First-principles data

Q: What does HSE06 give for CaB<sub>5</sub>O<sub>7</sub>F<sub>3</sub> (Cmc2<sub>1</sub>, no. 36)?
A: The calculated bandgap is 8.78 eV.

Task: estimate the HSE06 result for Y<sub>6</sub>Bi<sub>17</sub>VO<sub>36</sub> (P1, no. 1).
Answer: calculated bandgap 2.53 eV

Q: What does r2SCANh give for Li<sub>8</sub>CrO<sub>6</sub> (P6<sub>3</sub>cm, no. 185)?
A: The calculated bandgap is 3.50 eV.

Task: estimate the HSE06 result for Ag<sub>2</sub>InAlSe<sub>4</sub> (I-4, no. 82).
Answer: calculated bandgap 1.58 eV

Q: What does r2SCANh give for Ga15Mo8BO48 (Fmm2)?
A: The calculated bandgap is 1.95 eV.

Task: estimate the HSE06 result for ZnBe<sub>2</sub>S<sub>3</sub> (Fdd2, no. 43).
Answer: calculated bandgap 4.08 eV

Task: estimate the HSE06 result for Er<sub>2</sub>(SeO<sub>3</sub>)<sub>3</sub> (P-1, no. 2) (remark: 4f levels left out).
Answer: calculated bandgap 5.28 eV

Q: What does HSE06 give for Sr<sub>7</sub>CaTa<sub>32</sub>O<sub>88</sub> (P312, no. 149)?
A: The calculated bandgap is 5.10 eV.